Computed values

Task: estimate the r2SCAN+rVV10 result for polar Pca2₁ Hf0.5Zr0.5O2 containing Er on 12.5% of cation sites together with compensating O-site vacancies on 3.12% of O sites (unstressed, disorder represented by a single Hf14Zr14Er4O62 quasirandom cell) (remark: not checked against measurements).
Answer: a-axis lattice parameter 5.252 Å, unit-cell edge b 5.075 Å and cell parameter c 5.122 Å

Q: What does r2SCAN+rVV10 give for Ti-site co-substituted CaTiO3 perovskite (1 Y + 1 Nb, 8-f.u. cell) (lowest-energy configuration found, zero stress, space group P1, pseudocubic axes with a ≤ b ≤ c) (remark: not checked against measurements)?
A: The cell length a is 3.860 Å, the cell parameter along the b axis is 3.868 Å, the unit-cell edge length c is 3.884 Å, the V_f.u. is 57.96 Å3, the ⟨B–X–B⟩ angle (B = octahedral cation, X = bridging anion) is 150.6 deg and the largest deviation of α, β or γ from 90° is 1.4 deg.

Task: estimate the RPBE result for CaZn5 (P6/mmm).
Answer: a-axis length 5.4814 Å and cell parameter along the c axis 4.2957 Å
As measured, it has a = 5.4, c = 4.22 Å (Zn5Ca type).

Q: What does LDA give for TiO2 in the rutile structure with B on 1 of the Ti sites and F on 1 of the O sites in 8 formula units (most stable configuration found, cell and ions fully relaxed, P1 symmetry, ideal rutile axes (a ≤ b)) (remark: not checked against measurements)?
A: The cell length a is 4.537 Å, the cell parameter along the b axis is 4.625 Å, the unit-cell edge length c is 2.886 Å, the V_f.u. is 30.28 Å3 and the largest deviation of α, β or γ from 90° is 0.5 deg.

Q: What does r2SCAN+rVV10 give for strontium- and titanium-codoped wurtzite AlN, with 4.17% and 4.17% of cation sites occupied, respectively (unstressed, disorder represented by a single Al44Sr2Ti2N48 quasirandom cell) (remark: not checked against measurements)?
A: The a-axis lattice parameter is 3.149 Å and the cell parameter c is 5.015 Å.

Task: estimate the PBEsol result for rutile TiO2 with 1 Ca for Ti and 1 O vacancy in 16 formula units (lowest arrangement found, stress-free, space group Fmm2, the ideal rutile cell's axes a ≤ b) (remark: not checked against measurements; the rutile cell can't hold a distortion that may lower it).
Answer: cell length a 4.624 Å, cell parameter along the b axis 4.624 Å, unit-cell edge length c 2.998 Å, V_f.u. 32.03 Å3 and largest deviation of α, β or γ from 90° 1.9 deg

Q: What does r2SCAN+rVV10 give for TiO2 (rutile phase, 8-f.u. supercell, 1 Ti replaced with Ge) ((110)-oriented film, pseudomorphic on SnO2, P1 symmetry, axes of the ideal rutile cell with a ≤ b) (remark: not checked against measurements; for one orientation of the dopants)?
A: The cell length a is 4.570 Å, the cell parameter along the b axis is 4.570 Å, the unit-cell edge length c is 3.201 Å, the V_f.u. is 33.33 Å3 and the largest deviation of α, β or γ from 90° is 4.3 deg.

Task: estimate the PBEsol result for Y-doped ferroelectric orthorhombic HfO2 (Pca2_1, 12.5% of cation sites) with charge-compensating vacancies on 3.12% of the O sites and the dopants successively filling adjacent cation planes perpendicular to the a axis (variable-cell relaxation to zero stress, Hf28Y4O62 supercell).
Answer: a-axis lattice parameter 5.234 Å, unit-cell edge b 5.071 Å and cell parameter c 5.086 Å

Q: What does LDA give for the rutile phase of TiO2 ((001) epilayer with -3% strain along both in-plane directions, space group P42/mnm, axes as in undistorted rutile, ordered a ≤ b) (remark: not checked against measurements)?
A: The cell length a is 4.415 Å, the cell parameter along the b axis is 4.415 Å, the unit-cell edge length c is 2.985 Å and the V_f.u. is 29.09 Å3.

Q: What does PBEsol give for zb-AlN:Dy with Dy on 8.33% of cation sites (unstressed, disorder represented by a single Al44Dy4N48 quasirandom cell) (remark: not checked against measurements)?
A: The a-axis lattice parameter is 4.447 Å.

Q: What does PBEsol give for tetragonal Pt2CuAl (P4/mmm)?
A: The a-axis length is 3.939 Å and the cell parameter along the c axis is 3.509 Å.

Q: What does r2SCAN give for zb-Zn0.67Mg0.33O:Be with Be on 8.33% of cation sites (unstressed, disorder represented by a single Zn28Mg16Be4O48 quasirandom cell) (remark: not checked against measurements)?
A: The a-axis lattice parameter is 4.488 Å.